B2GP-PLYP-D3(BJ)//ωB97X-D3(BJ) run on the gas-phase dissociative ionization e⁻ + ZnH(OH) → ZnH⁺ + OH + 2 e⁻ (remark: not checked against measurements) finished: thermochemical threshold energy at 0 K = 12.22 eV
ωB97M-V/SMD//B3LYP-D4 run on aq. reaction producing Si(NH₂)(SiH₃)₃ + H₂ from NH₃ + SiH(SiH₃)₃, undissociated solutes at 1 mol L⁻¹ in pure water, no explicit solvent molecules (remark: checked against only a few measurements) finished: Gibbs energy of reaction at 25 °C = 0.7 kJ/mol, electronic energy of reaction = 4.8 kJ/mol
HSE06-D3//r²SCAN+rVV10 run on CF₃I on α-cristobalite SiO₂(101) with 4.9 single silanols per nm², adsorbed as the whole molecule, 0.61 per square nanometre (remark: the same calculation in r2SCAN+rVV10 missed its lab check) finished: adsorption energy (negative if bound) = -0.42 eV
LC-ωPBE-D3(BJ)/SMD//B3LYP-D4 run on HO₂⁻-mediated Si–H bond oxidation of the Si model cluster Si(SiH₃)(OH)₂–H in water, multistep oxidation in 1 M etchant with 3 extra explicit solvent waters (remark: this method missed its lab check) finished: Gibbs energy barrier at 25 °C (largest rise from the reactants or any minimum reached first) = 85.9 kJ/mol, log10 of the Eyring rate per bond in s⁻¹ (25 °C, 1 mol/L of etchant) = -2.3
ωB97M-V//ωB97X-D3(BJ) run on the gas-phase dissociative ionization e⁻ + GeMe3(OSiH3) → GeMe2(OSiH3)⁺ + CH3 + 2 e⁻ (remark: not checked against measurements) finished: thermochemical threshold energy at 0 K = 9.89 eV
r²SCAN run on a-In–Ga–Zn–O with cation ratio In:Ga:Zn = 5:1:6, Zn atom (bonded to 4 O; 3.81 Å from the defect) at an O vacancy holding one H (charge -1; as H on metal; the missing O was bonded to 2 In and 2 Zn; nearest metals Zn at 1.9 Å, In at 2.1 Å, In at 2.1 Å, Zn at 2.5 Å and In at 3.2 Å) (remark: such values missed their lab check; a learned potential made the glass; it may ionize in a larger cell; metals trap two of the electrons, and in HSE06 such forms are almost never as stable as charge +1; the sign means little, as η is near 1) finished: quadrupole coupling C_Q of ⁶⁷Zn = -22.2 MHz, field-gradient asymmetry η = 1
ωB97X-D3(BJ) run on gaseous Si(OH)(CH3)(OSiH3)2 finished: dipole moment = 0.54 D
r²SCAN+rVV10 with HSE06 band edges run on 2H-WSe2 (P63/mmc), Pb on W's site finished: zero phonon line (electron capture at charge 0) = 0.90 eV, relaxation energy (electron capture at charge 0) = 0.06 eV, emission width at 300 K (electron capture at charge 0) = 0.13 eV
HSE06 run on Sc-doped wurtzite ZnO with Sc on 4.17% of cation sites and charge-compensating vacancies on 2.08% of cation sites, 0 GPa, Zn₄₅Sc₂O₄₈ quasirandom supercell, single configuration (remark: the same calculation in r2SCAN+rVV10 missed its lab check) finished: optical permittivity perpendicular to c = 3.68, optical permittivity along c = 3.72
rev-vdW-DF2 run on CH₃N(CH₃)CH₂C(CH₂)O on Ni-terminated δ-Ni₂Si(100), indexed with b < a < c (remark: this method missed its lab check) finished: formation energy (against CH4(g), H2O(g), NH3(g) and H2(g)) = 3.54 eV
HSE06 run on Si dangling bond (backed by two O and one Ge) near the interface of SiO2 on Ge(001), 1.1 Å into the amorphous SiO2 from interface 2, total charge +1, reaction: Si-H + H in a bond of the channel → bare Si + H2 (remark: one path at one site in one model; the bonds that change differ from those named; this method missed its lab check) finished: reaction energy (final less initial state) = -0.42 eV
PBE0-D3(BJ) run on the gas-phase reaction Ge(OtBu)2 → Ge(OH)(OtBu) + Me2C=CH2 finished: magnitude of the transition state's imaginary frequency = 1469 cm-1, C-H distance in the transition state (breaking bond) = 1.274 Å, O-C distance in the transition state (breaking bond) = 2.174 Å, O-H distance in the transition state (forming bond) = 1.380 Å
PBE0-D3(BJ)/SMD//B3LYP-D4 with no outer waters run on aqueous conversion of [Fe(C2H8NO)2(OH)2(H2O)2]³⁺ (octahedral, sextet, ligand bound by 2 alcohol OH, protonated at amine N ×2 and coordinated alcohol O ×2) to [Fe(C2H7NO)(C2H8NO)(OH)(H2O)3]³⁺ (octahedral, sextet, ligand bound by 1 alcohol O and 1 alcohol OH, protonated at amine N ×2 and coordinated alcohol O), balanced by liquid water; ligand, in any protonation state: ethanolamine (remark: not checked against measurements) finished: standard Gibbs energy change at 25 °C = -5.3 kJ/mol
PBEsol run on (314̄3) twin in hcp Zr (remark: not checked against measurements; the work of separation may be too high; may not be converged; may depend on the cell's size; the boundary is a wide layer) finished: work of separation = 3.18 J/m²
r²SCAN + transition-state theory with r²SCAN vibrations run on orthorhombic nickel silicide (NiSi) (Pnma), nickel vacancy (VNi) (remark: this method missed its lab check on diffusion in compounds; a lower path may exist) finished: log10 of the defect's own diffusion coefficient in cm²/s at 300 °C (along a) = -22.3
RPBE on rescaled rev-vdW-DF2 geometries run on substitutional Cu at a site 4.3 Å below the Rh(111) surface (remark: the same calculation in rev-vdW-DF2 missed its lab check on pure metals) finished: substitution energy (Cu taken from solid Cu, Rh returned to solid Rh) = 0.46 eV
rev-vdW-DF2 run on Si₃H₈(a) + Br(a) → SiH₃SiH₂SiH₂(a) + HBr(a) on tetragonal WSi₂(112) (Si-terminated) (remark: this method missed its lab check) finished: activation barrier from the separately adsorbed reactants = 1.30 eV
DD-PBE0 on r²SCAN geometries run on an extra K atom in amorphous Al2SiO5, charge +1, mean over cells (remark: not checked against measurements; a learned potential made the glass; a lower path may be missing) finished: barrier to migrate 10 Å from its lowest site = 2.62 eV
transition-state theory on r²SCAN+rVV10 run on OH-terminated a-WO₃ (4.1 OH/nm²) as a model for tungsten native oxide, reaction Hf(NMe2)4 → HfC8H24N4(H2)* (in which the surface's O-H bond parts, with what it took from the surface in brackets; Hf(NMe2)4 = tetrakis(dimethylamido)hafnium) at a full inhibitor layer of (dimethylamino)trimethylsilane (bound by SiMe3(NMe2) + H* → SiC3H9* + C2H7N; 2.7 per nm²), surface cell area 1.46 nm², p = 10 Pa (remark: not checked against measurements; a higher saddle may lie on the way; from a constrained structure, not a true saddle; one patch of a glass that a learned potential made; the product can fall back, so it assumes a further step that takes 1 s; with estimated vibrations) finished: log10 of the net rate per site in s⁻¹, ignoring competing reactions (150 °C) = -35.9, log10 of the net rate per site in s⁻¹, ignoring competing reactions (250 °C) = -32.6, log10 of the net rate per site in s⁻¹, ignoring competing reactions (350 °C) = -30.4
PBE0-D3(BJ)//ωB97X-D3(BJ) run on gas-phase dissociative ionization e⁻ + MeCp → C6H6⁺ (SMILES CC1=CC=C[C]1) + H + 2 e⁻, parent molecule: methylcyclopentadienyl radical (remark: not checked against measurements; a ground state's spin is unsure) finished: thermochemical threshold energy at 0 K = 12.78 eV
HSE06 on r²SCAN geometries run on a-In–Ga–Zn–O with cation ratio In:Ga:Zn = 1:3:2, Ga atom (bonded to 4 O; to 5 O without the defect; 2.36 Å from the defect) at an O vacancy (charge 0; the missing O was bonded to 1 In and 3 Ga; nearest metals Ga at 1.4 Å, Ga at 1.5 Å, Ga at 2.4 Å, In at 2.4 Å and Ga at 3.2 Å) (remark: such values missed their lab check; a learned potential made the glass) finished: quadrupole coupling C_Q of ⁷¹Ga = -13.1 MHz
r²SCAN on r²SCAN+rVV10 geometries run on β-Si₃N₄(0001) (6.0 NH₂/nm², 6.0 NH/nm²), Hf atom (in ClH4HfN2; bonded to 2 N and Cl, and to 4 N of the surface) of the adsorbed product of the step N-HfCl2(NH2)* + NH3 → N-HfCl(NH2)2* + HCl (earlier: HfCl4 binds at N-H and loses Cl as HCl, then NH3 replaces the grafted group's Cl with NH2, releasing HCl), areal coverage of 0.67 per square nanometer (remark: the product may have lower forms) finished: Bader charge of Hf (ground state) = 2.48 e, Bader charge of Hf (with the core hole, counting its charge) = 2.50 e, adsorbate's gain of Bader electrons with the core hole (which overstates the charge transfer) = 0.51
HISS run on monoclinic indium gallium zinc oxide (InGaZnO₄) (P2/m), hydrogen–zinc complex (Hᵢ–Zn(Ga)), cation-ordered structure, total magnetic moment 1 μB for q = +1 and 0 μB for q = 0 (remark: such values missed their lab check) finished: vertical emission energy if radiative (electron capture at charge +1) = 2.03 eV, vertical photoionization energy (hole release from charge +1) = 2.01 eV
transition-state theory on r²SCAN+rVV10 run on wurtzite CoO(0001) with 5.7 bridging OH per nm² (a model of cobalt's native oxide), bis(ethylcyclopentadienyl)ruthenium adsorbed on a full inhibitor layer of aniline (bound by aniline + OH* → C6H6N* + H2O; 3.6 per nm²), less one molecule per cell,, 1.40 nm² cell, gas at 10 Pa (remark: not checked against measurements; the reference layer relaxed to a lower form; with estimated vibrations) finished: log10 of the equilibrium fractional coverage by the intact molecule, ignoring reactions (250 °C) = -4.7
B2GP-PLYP-D3(BJ)//ωB97X-D3(BJ) run on the gas-phase dissociation Hf(MeCp) → Hf + MeCp (remark: not checked against measurements; spin-contaminated; an atom's spin-orbit lowering may be too small) finished: bond dissociation energy at 0 K = 4.27 eV
G0W0 from r²SCAN + r²SCAN relaxation energies run on CuAu-ordered GaAlAs2 (P-4m2), Hf on Al's site, an ordered alloy (remark: spin-orbit coupling matters here, and is left out; less sure for a partly filled d or f shell; not converged with the cell's size; not checked against measurements) finished: transition level above valence band (+1/0) = 1.61 eV
rev-vdW-DF2 run on bare α-Al₂O₃(0001) slab, ordered monolayer of the carboxylic acid C3H6O2 (R-COOH → RCOO* + H*, R = ethyl, H* on a surface anion), surface density 5.11 molecules per nm², 1 in each cell (remark: this kind of calculation missed its lab check; such changes were mostly too negative) finished: change in work function on coating (the step in the vacuum level, with no band bending) = -0.61 eV
ωB97M-V//ωB97X-D3(BJ) run on gaseous BH(OEt), name: ethoxohydridoboron finished: change in the cation's energy on relaxing from the neutral's geometry = -1.70 eV
r²SCAN+rVV10 run on h-BN-like Al₀.₇₅Sc₀.₂₅N with 18.8% Hf and 6.25% compensating vacancies on the cation sublattice, constrained to be planar, 0 GPa, Al₂₄Sc₁₂Hf₉N₄₈ quasirandom supercell, single configuration (remark: not checked against measurements) finished: lattice constant a = 3.485 Å, lattice constant c = 4.385 Å
PBEsol run on RhAl (Pm-3m), randomly placed Al vacancies, 6.1 per 100 lattice sites, or 12% of the Al sites finished: density = 8.25 g/cm³, volume change from the perfect crystal with as many sites (uncertain by 0.5 points or more) = -2.8 %
r²SCAN run on Hf2S (P63/mmc), r2SCAN structure finished: mean Fermi velocity = 4.42 ×10⁵ m/s
HSE06 on r²SCAN geometries run on amorphous In-Ga-Zn oxide (In:Ga:Zn = 1:1:4), Zn atom (bonded to 4 O; 3.19 Å from the defect) at an O vacancy holding one H (charge -1; as H on metal; the missing O was bonded to 4 Zn; nearest metals Zn at 1.1 Å, Zn at 1.6 Å, Zn at 2.2 Å, Zn at 3.2 Å and Zn at 3.3 Å) (remark: such values missed their lab check; a learned potential made the glass; metals trap two of the electrons, and in HSE06 such forms are almost never as stable as charge +1; includes a lasting rearrangement of the glass) finished: quadrupole coupling C_Q of ⁶⁷Zn = 21.8 MHz